Simulation summary

Formula & Symmetry & Functional & Result \\
\hline
trigonal Cs$_3$CaSn$_2$Br$_9$ & P$\bar{3}$m1 & r2SCAN+rVV10 & Bader volume averaged over Cs sites 43.3 Å³; Bader volume averaged over Ca sites 13.2 Å³; Bader volume averaged over Sn sites 21.8 Å³; Bader volume averaged over Br sites 42.2 Å³ \\
monoclinic Ca[B(OH)$_4$]$_2$·2H$_2$O & P2/c & r2SCAN+rVV10 & conduction-band effective mass at 18° from the c axis 0.54 m0; m$_e$* at 18° from the (100) plane normal 0.55 m0; electron mass parallel to the b-axis 0.58 m0 \\
MgHgSe2 & C2/m & r2SCAN+rVV10 & V/N 24.3 Å^3/atom \\
triclinic CsMnGe$_2$Br$_8$ & P$\bar{1}$ & r2SCAN+U+rVV10 & heat of formation -0.92 eV atom⁻¹ \\
rhombohedral MgZr(BO$_3$)$_2$ & R$\bar{3}$ & r2SCAN shifted to the HSE06 gap & threshold energy for direct absorption of 1 per micrometer 6.18 eV; calculated onset–gap separation (E$_{onset}$ − E$_{gap}$) 0.10 eV; threshold energy for direct absorption of 10 per micrometer 6.56 eV; coefficient of direct absorption for 589 nm light 0.00 per μm; ideal PCE at 0.5 μm absorber thickness (direct transitions only) 0.0 % \\
monoclinic KAcTe$_2$O$_8$ & C2/m & DFT-r2SCAN & Bader volume averaged over K sites 20.5 Å³; Bader volume averaged over Ac sites 21.4 Å³; Bader volume averaged over Te sites 9.2 Å³; Bader volume averaged over O sites 15.6 Å³ \\
GdLuCu2Ge2 & P3m1 & DFT-r2SCAN & worst-axis resistivity scaling figure of merit ρ$_0$ × λ 269 ×10⁻¹⁶ Ω m² \\
monoclinic Cs$_3$AcU$_2$Se$_6$ & C2/m & r2SCAN+rVV10 & n-type DOS effective mass 0.59 m0; effective density of states at the conduction band edge at 300 K 1.2e+19 cm^-3; gap to the next-higher conduction band in the same spin channel 0.37 eV; spin splitting between the conduction band edges 0.24 eV; hole mass 7.6 m0; hole density-of-states effective mass 6.9 m0 \\
rhombohedral Li$_3$Sc$_3$GeS$_8$ & R$\bar{3}$m & DFT-r2SCAN & Ge–S nearest-neighbor distance 2.44 angstrom; Sc–S nearest-neighbor distance 2.56 angstrom; Li–S nearest-neighbor distance 2.63 angstrom \\
triclinic K$_2$PbCuF$_8$ & P$\bar{1}$ & r2SCAN shifted to the HSE06 gap & threshold energy for direct absorption of 1 per micrometer 4.65 eV; calculated onset–gap separation (E$_{onset}$ − E$_{gap}$) 0.74 eV; threshold energy for direct absorption of 10 per micrometer 6.59 eV; coefficient of direct absorption for 589 nm light 0.00 per μm; ideal PCE at 0.5 μm absorber thickness (direct transitions only) 0.0 % \\
monoclinic ZnMnCr$_2$F$_8$ & C2/m & r2SCAN+U & J$_s$ 0.23 T \\
tetragonal Cs$_2$KCr$_2$Br$_7$ & I4/mmm & r2SCAN+U+rVV10 & average net Bader charge per Cs atom 0.84 e; average net Bader charge per K atom 0.88 e; average net Bader charge per Cr atom 1.26 e; average net Bader charge per Br atom -0.73 e \\